| Formula | Space group | System | Method | Remark | Work function φ [eV] |
|---|---|---|---|---|---|
| monoclinic Mn-Cu-Zn compound MnCu2Zn6 | C2/m | (010) slab, 3.8 Å film | DFT-PBEsol | not the ground state | 4.3 |
| Au5CuBi4 | - | (110) film, about 12 Å thick, with P for the outermost Bi | DFT-PBEsol | - | 4.7 |
| YScGa | P4/nmm | (100) surface, 6.4 Å film | DFT-PBEsol | - | 3.3 |
| hexagonal Y-Ir-Ni-Al compound Y3Ir2NiAl3 | P-62m | (10-10) slab, 12.0 Å film | HSEsol | - | 3.1 |
| NbCoGe | Pnma | (001) surface, 14.2 Å film | DFT-r2SCAN | - | 4.0 |
| RhZn2Ga | P63/mmc | (0001) surface, 7.9 Å film | HSE12s | - | 4.1 |
| B2PSb | R3m | (11-20) surface, 5.2 Å film | DFT-r2SCAN | - | 5.4 |
| ThCr2Si2-type SmCo2Si2 | - | (101) slab, 7.2 Å film | SOGGA | - | 4.6 |
| hexagonal Y-Ni-In compound Y3NiIn5 | P-62m | (10-10) slab, 19.1 Å film | vdW-DF-cx | - | 3.3 |
| monoclinic gold silver germanide (Au6Ag5Ge) | C2/m | (010) slab, 13.0 Å film | DFT-PBEsol | - | 4.7 |
| tetragonal V-Pt-Zn compound VPt3Zn2 | P4/mmm | (110) slab, 7.8 Å film | r2SCAN+SOC | - | 4.8 |
| monoclinic lanthanum aluminum germanide (La3Al4Ge2) | C2/m | (010) slab, 8.6 Å film | DFT-PBEsol | - | 3.9 |
| potassium sodium zinc fluoride (K2NaZnF6) | - | (110) surface slab, about 9 Å thick, with Br for the outermost F | DFT-HSE06 | doubtful | 6.5 |
| Y-Ir-Ga compound YIr4Ga6 | - | (001) surface slab, about 9 Å thick (on the ordered crystal's own axes) | mBEEF | - | 4.8 |
| YAgCuIn | F-43m | (110) surface, 9.5 Å film | mTASK | - | 3.2 |
| Ni4Zn | - | (110) film, about 12 Å thick ({210} on the underlying cubic axes), with Cu for the outermost Ni | HISS | doubtful | 4.0 |
| ReOF2 | - | neutral F vacancy defect (site 2 of 2) in a sheet, 32-atom cell | DFT-HSE06 | doubtful | 7.0 |
| PdCu8 | I4/mmm | (100) surface, 3.8 Å film | DFT-r2SCAN | doubtful: the k-mesh, or the interpolation on it, may be too coarse | 4.4 |
| rhombohedral Rh-Cu compound Rh4Cu | R-3m | (10-11) slab, 9.2 Å film | DFT-PBEsol | - | 4.9 |
| tetragonal Ca-Zn-In compound Ca5ZnIn4 | P4/mmm | (110) slab, 10.7 Å film | BEEF-vdW | doubtful: the cells may differ in a second way, such as a distortion that only some of them made, so their differences needn't come from the stated change | 3.4 |
| rhombohedral CuGePSe | R3m | (11-20) slab, 17.3 Å film | DFT-PBEsol | - | 4.9 |
| AuSn4 | - | (001) film, about 10 Å thick, with Ag for the outermost Sn | DFT-r2SCAN | - | 4.1 |
| orthorhombic gold indium germanide (Au8In2Ge) | Immm | (001) slab, 17.7 Å film | DFT (LDA) | - | 4.7 |
| V2WMo2 | R-3m | (0001) surface, 17.7 Å film | DFT-PBEsol | - | 4.0 |